Simulation summary

ZnCd2Al3Bi3Te3 (space group Cm) by r²SCAN+D3(BJ)-ATM => directionally averaged hole effective mass (harmonic mean) 0.085 m0, alloy formation enthalpy from the R3m parent compounds CdAlBiTe and ZnAlBiTe -1.126 meV per atom
LaCoH6 (space group R-3m) by DFT-r2SCAN (remark: doubtful) => directionally averaged hole effective mass (harmonic mean) 8.755 m0
monoclinic CaGa2S2Te2 (space group C2) by DFT (LDA) => directionally averaged hole effective mass (harmonic mean) 0.374 m0, Voigt–Reuss–Hill shear modulus 14.83 GPa, Hill-averaged Young's modulus 39.00 GPa, Poisson's ratio νH in the Hill approximation 0.315, longitudinal sound speed in the polycrystalline material 3.550 km s⁻¹
B1 NaBr, +2% strain applied along the [110] axis by DFT-r2SCAN => directionally averaged hole effective mass (harmonic mean) 1.090 m0, strain energy 0.918 meV per atom, σ_uniaxial (tensile > 0) 0.629 GPa
tetragonal MgLiAgTiSe4 (space group I-4) by DFT-r2SCAN => directionally averaged hole effective mass (harmonic mean) 1.220 m0, highest zone-center phonon frequency of the computed cell 338.1 cm⁻¹, alloy formation enthalpy from the I-4 parent compounds MgAg2TiSe4 and MgLi2TiSe4 -2.793 meV per atom
rhombohedral Ca2AsPS6 (space group R3) by r²SCAN+D3(BJ) => directionally averaged hole effective mass (harmonic mean) 1.628 m0, highest zone-center phonon frequency of the computed cell 572.9 cm⁻¹, alloy formation enthalpy from the R-3 parent compounds CaPS3 and CaAsS3 3.061 meV per atom
tetragonal B2CSe (space group I-42d) by DFT-r2SCAN => directionally averaged hole effective mass (harmonic mean) 0.332 m0
cubic KNaTa2O6 (space group Fm-3m) by LMBJ (remark: doubtful) => directionally averaged hole effective mass (harmonic mean) 1.832 m0
Ca2CdSeO6 (space group R-3) by DFT-PBEsol (remark: doubtful) => directionally averaged hole effective mass (harmonic mean) 2.484 m0
ScBiSb2Se2Te4 (space group Pm) by optB88-vdW => directionally averaged hole effective mass (harmonic mean) 0.254 m0
tetragonal Sr2GaO3H (space group I4mm) by TASK => directionally averaged hole effective mass (harmonic mean) 1.313 m0
hexagonal TeAsBr (space group P63mc) by DFT-r2SCAN => directionally averaged hole effective mass (harmonic mean) 0.683 m0
tetragonal Cs2K2OBr2 (space group I4/mmm) by SCAN (remark: doubtful) => directionally averaged hole effective mass (harmonic mean) 1.831 m0
rhombohedral YScIn2N4 (space group R-3m) by optB88-vdW => directionally averaged hole effective mass (harmonic mean) 0.614 m0
KZn2BS3Cl2 (space group R32) by DFT-PBEsol (remark: doubtful) => directionally averaged hole effective mass (harmonic mean) 1.018 m0
tetragonal CsLiSe (space group P4/nmm) by DFT-r2SCAN => directionally averaged hole effective mass (harmonic mean) 1.040 m0
Zn2PbO4 (space group Fd-3m) by HSE12 (remark: doubtful) => directionally averaged hole effective mass (harmonic mean) 1.863 m0
AlGa3SbAs3 (space group Pm) by rMS-RPBEl (remark: doubtful: the gap is so narrow that the bands may be inverted) => directionally averaged hole effective mass (harmonic mean) 0.084 m0
cubic Mg4P6As12S (space group I-43m) by DFT-r2SCAN => directionally averaged hole effective mass (harmonic mean) 0.697 m0
monoclinic KNa2RbAg2Bi2 (space group Pm) by DFT-r2SCAN => directionally averaged hole effective mass (harmonic mean) 0.652 m0, highest zone-center phonon frequency of the computed cell 169.8 cm⁻¹
monoclinic CaCdAl8O14 (space group C2) by DFT-r2SCAN (remark: doubtful) => directionally averaged hole effective mass (harmonic mean) 1.622 m0
tetragonal Rb2MgSiTe4 (space group I-42m) by TASK (remark: doubtful) => directionally averaged hole effective mass (harmonic mean) 1.247 m0
CdBe4SSe4 (space group I-4m2) by DFT-r2SCAN (remark: doubtful) => directionally averaged hole effective mass (harmonic mean) 0.525 m0
rhombohedral PbCdSe2 (space group R3m) by r²SCAN+rVV10 => directionally averaged hole effective mass (harmonic mean) 0.790 m0
Cu4Cd2SiGeS8 (space group Pm) by r²SCAN+D3(BJ)-ATM => directionally averaged hole effective mass (harmonic mean) 0.600 m0, alloy formation enthalpy from the Pmn21 parent compounds Cu2CdSiS4 and Cu2CdGeS4 0.740 meV per atom
tetragonal CaSrZnN2 (space group I4mm) by DFT-PBEsol (remark: doubtful: two programs disagree under PBEsol) => directionally averaged hole effective mass (harmonic mean) 0.738 m0
Na2AgAsS4 (space group I-4) by DFT-r2SCAN => directionally averaged hole effective mass (harmonic mean) 1.242 m0
orthorhombic Sr2CdBiSb (space group Cmc21) by DFT-r2SCAN => directionally averaged hole effective mass (harmonic mean) 0.187 m0
triclinic NbS2F2 (space group P-1) by DFT-r2SCAN (remark: doubtful) => directionally averaged hole effective mass (harmonic mean) 3.632 m0
trigonal LiTlZrF6 (space group P312) by r²SCAN+rVV10 => directionally averaged hole effective mass (harmonic mean) 1.502 m0
Na4BaP2 (space group R-3m) by DFT-r2SCAN => directionally averaged hole effective mass (harmonic mean) 0.792 m0
tetragonal Ag2InGaTe4 (space group I-42m) by r²SCAN+D3(BJ)-ATM (remark: doubtful: the gap is so narrow that the bands may be inverted) => directionally averaged hole effective mass (harmonic mean) 0.096 m0